Simulation summary

compound; space group; functional; remark; E_f [eV/atom]
SrGe2Cl6; C2/m; SOGGA; doubtful: it includes the strain energy of another functional's geometry; -1.32
intermetallic Ni2InSn; P4/mmm; DFT (PBEsol); -; -0.10